DFT results

Formula, Case, Method, Remark, "C 1s binding energy (referenced to the vacuum level of the adsorbate-free surface, calibrated to one measured line) [eV]"
"dehydrated a-SiO2 (strained, exposed Si sites, 1.4 free OH nm⁻²)", "C atom (bonded to H, O and C) of intact adsorbed benzaldehyde, coverage 0.69 per nm²", HSE06 ΔSCF on r2SCAN+rVV10 geometries, "its lab check passed, but had no case like this; one small patch, and a learned potential made the glass; the surface is metastable, as it has a lower form; at best metastable, as a reacted form is lower; less sure, as electrons probably drifted into a level that the hole pulls down", 294.04